Simulation summary

At the DFT-PBEsol level, Ca3PdGa3Ge2 (P-62m) shows an elastic stiffness coefficient c33 of 126.8 GPa, an elastic stiffness coefficient c44 of 60.20 GPa, an isotropic Poisson ratio (VRH) of 0.235, a longitudinal acoustic velocity (polycrystalline average) of 4.777 km/s, a transverse elastic wave velocity in the polycrystal of 2.812 km/s and a Debye characteristic temperature from elastic data of 342.9 K.
At the DFT (r2SCAN) level, BaSrRh6Zn4 (P6/mmm) shows an elastic stiffness coefficient c33 of 222.8 GPa, an elastic stiffness coefficient c44 of 56.66 GPa, an energy of mixing ΔE_mix (reference states: SrRh3Zn2 and BaRh3Zn2, both in space group P6/mmm) of 3.863 meV/atom, an isotropic Poisson ratio (VRH) of 0.319, a longitudinal acoustic velocity (polycrystalline average) of 4.694 km/s and a transverse elastic wave velocity in the polycrystal of 2.420 km/s.
According to DFT-PBEsol, LaIr2Al2 (#129) has an elastic stiffness coefficient c33 of 203.7 GPa, an elastic stiffness coefficient c44 of 37.13 GPa, an isotropic Poisson ratio (VRH) of 0.362, a longitudinal acoustic velocity (polycrystalline average) of 4.371 km/s, a transverse elastic wave velocity in the polycrystal of 2.034 km/s and a Debye characteristic temperature from elastic data of 257.7 K.
At the DFT (r2SCAN) level, KNa2Au3P2 (R-3m) shows an elastic stiffness coefficient c33 of 70.10 GPa, an elastic stiffness coefficient c44 of 16.41 GPa, an isotropic Poisson ratio (VRH) of 0.343, a longitudinal acoustic velocity (polycrystalline average) of 2.782 km/s, a transverse elastic wave velocity in the polycrystal of 1.360 km/s and a Debye characteristic temperature from elastic data of 158.8 K.
According to rVV10, Pt5S3Se5Te2 (#156) has an elastic stiffness coefficient c33 of 37.36 GPa, an elastic stiffness coefficient c44 of 16.76 GPa and an isotropic Poisson ratio (VRH) of 0.282.
At the DFT (r2SCAN) level, Sc5FeZn4 (#123) shows an elastic stiffness coefficient c33 of 122.1 GPa, an elastic stiffness coefficient c44 of 70.46 GPa, an isotropic Poisson ratio (VRH) of 0.257, a longitudinal acoustic velocity (polycrystalline average) of 5.583 km/s, a transverse elastic wave velocity in the polycrystal of 3.195 km/s and a Debye characteristic temperature from elastic data of 405.2 K.
At the HSE12 level, FeAlGe (P42/mmc) shows an elastic stiffness coefficient c33 of 400.1 GPa, an elastic stiffness coefficient c44 of 64.84 GPa and an isotropic Poisson ratio (VRH) of 0.271.
According to DFT-PBEsol, BaAg4As2 (#136) has an elastic stiffness coefficient c33 of 128.1 GPa, an elastic stiffness coefficient c44 of 36.79 GPa, an isotropic Poisson ratio (VRH) of 0.322, a longitudinal acoustic velocity (polycrystalline average) of 3.834 km/s, a transverse elastic wave velocity in the polycrystal of 1.965 km/s and a Debye characteristic temperature from elastic data of 239.3 K.
According to hybrid DFT (HSE06), Ti3W3Al2C4 (#156) has an elastic stiffness coefficient c33 of 375.1 GPa, an elastic stiffness coefficient c44 of 153.5 GPa and an isotropic Poisson ratio (VRH) of 0.237.
At the DFT-PBEsol level, Cr2WMoN4 (#187) shows an elastic stiffness coefficient c33 of 793.5 GPa, an elastic stiffness coefficient c44 of 237.9 GPa, an isotropic Poisson ratio (VRH) of 0.239, a longitudinal acoustic velocity (polycrystalline average) of 8.254 km/s, a transverse elastic wave velocity in the polycrystal of 4.830 km/s and a Debye characteristic temperature from elastic data of 766.8 K.
According to DFT-PBEsol, Ta2Nb5 (#139) has an elastic stiffness coefficient c33 of 273.3 GPa, an elastic stiffness coefficient c44 of 23.41 GPa, an isotropic Poisson ratio (VRH) of 0.408, a longitudinal acoustic velocity (polycrystalline average) of 4.623 km/s, a transverse elastic wave velocity in the polycrystal of 1.822 km/s and a Debye characteristic temperature from elastic data of 236.5 K.
At the DFT-PBEsol level, BaIrRh2In4 (#166) shows an elastic stiffness coefficient c33 of 88.36 GPa, an elastic stiffness coefficient c44 of 39.35 GPa, an isotropic Poisson ratio (VRH) of 0.270, a longitudinal acoustic velocity (polycrystalline average) of 3.758 km/s, a transverse elastic wave velocity in the polycrystal of 2.110 km/s and a Debye characteristic temperature from elastic data of 249.4 K.
According to DFT-PBEsol, Nb5VW4 (#123) has an elastic stiffness coefficient c33 of 362.1 GPa, an elastic stiffness coefficient c44 of 45.59 GPa, an isotropic Poisson ratio (VRH) of 0.368, a longitudinal acoustic velocity (polycrystalline average) of 5.041 km/s, a transverse elastic wave velocity in the polycrystal of 2.304 km/s and a Debye characteristic temperature from elastic data of 305.1 K.
At the DFT-PBEsol level, TaRuCo (P63/mmc) shows an elastic stiffness coefficient c33 of 497.1 GPa, an elastic stiffness coefficient c44 of 75.20 GPa, an isotropic Poisson ratio (VRH) of 0.323, a longitudinal acoustic velocity (polycrystalline average) of 5.565 km/s, a transverse elastic wave velocity in the polycrystal of 2.849 km/s and a Debye characteristic temperature from elastic data of 399.6 K.
According to hybrid DFT (HSE06), Ti2HfCN2 (#164) has an elastic stiffness coefficient c33 of 526.9 GPa, an elastic stiffness coefficient c44 of 212.2 GPa and an isotropic Poisson ratio (VRH) of 0.213.
According to DFT-PBEsol, Ba2Au6ZnGa (#166) has an elastic stiffness coefficient c33 of 90.01 GPa, an elastic stiffness coefficient c44 of 16.98 GPa, an isotropic Poisson ratio (VRH) of 0.379, a longitudinal acoustic velocity (polycrystalline average) of 2.998 km/s, a transverse elastic wave velocity in the polycrystal of 1.322 km/s and a Debye characteristic temperature from elastic data of 154.8 K.
According to DFT-PBEsol, Ag7Al (I4/mmm) has an elastic stiffness coefficient c33 of 145.7 GPa, an elastic stiffness coefficient c44 of 58.47 GPa, an isotropic Poisson ratio (VRH) of 0.359, a longitudinal acoustic velocity (polycrystalline average) of 4.134 km/s, a transverse elastic wave velocity in the polycrystal of 1.936 km/s and a Debye characteristic temperature from elastic data of 255.2 K.
At the DFT-PBEsol level, Sc5Ag4Al (P4/mmm) shows an elastic stiffness coefficient c33 of 115.6 GPa, an elastic stiffness coefficient c44 of 55.87 GPa, an isotropic Poisson ratio (VRH) of 0.319, a longitudinal acoustic velocity (polycrystalline average) of 4.862 km/s, a transverse elastic wave velocity in the polycrystal of 2.508 km/s and a Debye characteristic temperature from elastic data of 311.7 K.
According to DFT-PBEsol, Sc3Zn4Sn2 (#189) has an elastic stiffness coefficient c33 of 141.7 GPa, an elastic stiffness coefficient c44 of 73.87 GPa, a max. Γ phonon freq. (computed cell) of 253.4 cm⁻¹, an isotropic Poisson ratio (VRH) of 0.251, a longitudinal acoustic velocity (polycrystalline average) of 4.961 km/s and a transverse elastic wave velocity in the polycrystal of 2.860 km/s.
At the DFT-PBEsol level, HfZr2NbN4 (#166) shows an elastic stiffness coefficient c33 of 449.1 GPa, an elastic stiffness coefficient c44 of 213.9 GPa, an isotropic Poisson ratio (VRH) of 0.258, a longitudinal acoustic velocity (polycrystalline average) of 7.382 km/s, a transverse elastic wave velocity in the polycrystal of 4.217 km/s and a Debye characteristic temperature from elastic data of 620.8 K.
At the DFT-PBEsol level, RhAg8 (#139) shows an elastic stiffness coefficient c33 of 160.3 GPa, an elastic stiffness coefficient c44 of 54.44 GPa, an isotropic Poisson ratio (VRH) of 0.370, a longitudinal acoustic velocity (polycrystalline average) of 4.066 km/s, a transverse elastic wave velocity in the polycrystal of 1.846 km/s and a Debye characteristic temperature from elastic data of 244.6 K.
At the DFT-PBEsol level, Pd4Au3Al (#139) shows an elastic stiffness coefficient c33 of 221.1 GPa, an elastic stiffness coefficient c44 of 90.48 GPa, an isotropic Poisson ratio (VRH) of 0.377, a longitudinal acoustic velocity (polycrystalline average) of 4.226 km/s, a transverse elastic wave velocity in the polycrystal of 1.878 km/s and a Debye characteristic temperature from elastic data of 254.1 K.
According to DFT-PBEsol, Mo4Cr3 (I4/mmm) has an elastic stiffness coefficient c33 of 478.3 GPa, an elastic stiffness coefficient c44 of 88.75 GPa, an isotropic Poisson ratio (VRH) of 0.321, a longitudinal acoustic velocity (polycrystalline average) of 6.701 km/s, a transverse elastic wave velocity in the polycrystal of 3.438 km/s and a Debye characteristic temperature from elastic data of 479.9 K.
At the DFT-PBEsol level, Zn2GeSiAs4 (#82) shows an elastic stiffness coefficient c33 of 107.7 GPa, an elastic stiffness coefficient c44 of 54.70 GPa, an isotropic Poisson ratio (VRH) of 0.255, a longitudinal acoustic velocity (polycrystalline average) of 5.031 km/s, a transverse elastic wave velocity in the polycrystal of 2.886 km/s and a Debye characteristic temperature from elastic data of 341.1 K.
According to DFT (r2SCAN), TiMoN (#129) has an elastic stiffness coefficient c33 of 490.1 GPa, an elastic stiffness coefficient c44 of 111.9 GPa, an isotropic Poisson ratio (VRH) of 0.278, a longitudinal acoustic velocity (polycrystalline average) of 7.712 km/s, a transverse elastic wave velocity in the polycrystal of 4.275 km/s and a Debye characteristic temperature from elastic data of 622.8 K.
According to DFT-PBEsol, Mg4Ir2GeSi (#187) has an elastic stiffness coefficient c33 of 151.0 GPa, an elastic stiffness coefficient c44 of 67.71 GPa, an isotropic Poisson ratio (VRH) of 0.251, a longitudinal acoustic velocity (polycrystalline average) of 5.327 km/s, a transverse elastic wave velocity in the polycrystal of 3.072 km/s and a Debye characteristic temperature from elastic data of 396.3 K.
At the DFT-PBEsol level, In6As5Sb (P-4m2) shows an elastic stiffness coefficient c33 of 74.37 GPa, an elastic stiffness coefficient c44 of 32.81 GPa, an isotropic Poisson ratio (VRH) of 0.298 and an empirical Vickers hardness estimate of 3.741 GPa.
At the DFT-PBEsol level, BaYCo4P4 (P4/mmm) shows an elastic stiffness coefficient c33 of 159.6 GPa, an elastic stiffness coefficient c44 of 79.12 GPa, an isotropic Poisson ratio (VRH) of 0.248, a longitudinal acoustic velocity (polycrystalline average) of 5.864 km/s, a transverse elastic wave velocity in the polycrystal of 3.393 km/s and a Debye characteristic temperature from elastic data of 453.5 K.
At the DFT-PBEsol level, Ti3Cu4Ge2 (P-62m) shows an elastic stiffness coefficient c33 of 221.3 GPa, an elastic stiffness coefficient c44 of 101.9 GPa, an isotropic Poisson ratio (VRH) of 0.281, a longitudinal acoustic velocity (polycrystalline average) of 5.995 km/s, a transverse elastic wave velocity in the polycrystal of 3.306 km/s and a Debye characteristic temperature from elastic data of 457.8 K.
At the DFT (LDA) level, Ge3Si2C (#119) shows an elastic stiffness coefficient c33 of 192.0 GPa, an elastic stiffness coefficient c44 of 87.46 GPa, an isotropic Poisson ratio (VRH) of 0.218, an empirical Vickers hardness estimate of 11.17 GPa, a longitudinal acoustic velocity (polycrystalline average) of 6.692 km/s and a transverse elastic wave velocity in the polycrystal of 4.019 km/s.
According to DFT-PBEsol, Ti3Ru2Cu (#123) has an elastic stiffness coefficient c33 of 258.8 GPa, an elastic stiffness coefficient c44 of 85.08 GPa, an isotropic Poisson ratio (VRH) of 0.311, a longitudinal acoustic velocity (polycrystalline average) of 6.199 km/s, a transverse elastic wave velocity in the polycrystal of 3.244 km/s and a Debye characteristic temperature from elastic data of 447.4 K.
According to DFT-PBEsol, Ta3Mo4 (R-3m) has an elastic stiffness coefficient c33 of 352.9 GPa, an elastic stiffness coefficient c44 of 126.7 GPa, an isotropic Poisson ratio (VRH) of 0.313, a longitudinal acoustic velocity (polycrystalline average) of 5.394 km/s, a transverse elastic wave velocity in the polycrystal of 2.813 km/s and a Debye characteristic temperature from elastic data of 370.3 K.